{"formula": "Y3Fe4Al2", "sg": "#2", "xc": "r2SCAN", "net spin moment [Bohr magnetons per atom]": 0.00}
{"formula": "BiOS", "sg": "#139", "xc": "r2SCAN", "net spin moment [Bohr magnetons per atom]": 0.00}
{"formula": "CaNi10P6", "sg": "#62", "xc": "r2SCAN", "net spin moment [Bohr magnetons per atom]": 0.00}
{"formula": "KAlSiO4", "sg": "P31c", "xc": "r2SCAN+rVV10", "net spin moment [Bohr magnetons per atom]": 0.00}
{"formula": "AlTiN2", "sg": "#123", "xc": "r2SCAN", "net spin moment [Bohr magnetons per atom]": 0.00}
{"formula": "LuTe", "sg": "P63/mmc", "xc": "r2SCAN+rVV10", "net spin moment [Bohr magnetons per atom]": 0.00}
{"formula": "Hg24Cd7CrSe32", "sg": "#8", "xc": "r2SCAN+rVV10", "remark": "the magnetic order is undecided", "net spin moment [Bohr magnetons per atom]": 0.00}
{"formula": "Rb2Cu2SnTe4", "sg": "#72", "xc": "r2SCAN+rVV10", "net spin moment [Bohr magnetons per atom]": 0.00}
{"formula": "B2 IrAl", "xc": "r2SCAN+rVV10", "net spin moment [Bohr magnetons per atom]": 0.00}
{"formula": "Hf7Zr8OsO32", "sg": "#1", "xc": "r2SCAN", "remark": "the magnetic order is undecided", "net spin moment [Bohr magnetons per atom]": 0.04}
{"formula": "LiSnSbSe3", "sg": "#156", "xc": "r2SCAN+rVV10", "net spin moment [Bohr magnetons per atom]": 0.00}
{"formula": "Y2N", "sg": "#166", "xc": "r2SCAN+D4", "net spin moment [Bohr magnetons per atom]": 0.00}
{"formula": "Tc5Si3", "sg": "#140", "xc": "PBEsol", "net spin moment [Bohr magnetons per atom]": 0.00}
{"formula": "Mg2AgGa3", "sg": "#63", "xc": "r2SCAN", "net spin moment [Bohr magnetons per atom]": 0.00}
{"formula": "Cd11In(CN2)12", "sg": "#12", "xc": "B3LYP", "remark": "the magnetic order is undecided", "net spin moment [Bohr magnetons per atom]": 0.02}
{"formula": "Ru3Ir", "sg": "Fm-3m", "xc": "r2SCAN", "net spin moment [Bohr magnetons per atom]": 1.27}
{"formula": "stannite Ag2CdGeSe4", "sg": "I-42m", "xc": "r2SCAN+rVV10", "net spin moment [Bohr magnetons per atom]": 0.00}
{"formula": "Cu16Cd7FeSn8Te16S16", "sg": "#42", "xc": "r2SCAN+rVV10", "net spin moment [Bohr magnetons per atom]": 0.00}
{"formula": "MgMn2Ni9", "sg": "#123", "xc": "r2SCAN", "net spin moment [Bohr magnetons per atom]": 0.99}
{"formula": "Sr16Ge16O47S", "sg": "#139", "xc": "r2SCANh", "net spin moment [Bohr magnetons per atom]": 0.00}
{"formula": "TiVGaC", "sg": "#164", "xc": "r2SCAN", "net spin moment [Bohr magnetons per atom]": 0.00}
{"formula": "NbPdTe5", "sg": "#62", "xc": "r2SCAN+rVV10", "net spin moment [Bohr magnetons per atom]": 0.00}
{"formula": "Ag8CoSn3Te4S8", "sg": "#42", "xc": "r2SCANh", "net spin moment [Bohr magnetons per atom]": 0.13}
{"formula": "ScOsB2", "sg": "#62", "xc": "r2SCAN+rVV10", "net spin moment [Bohr magnetons per atom]": 0.00}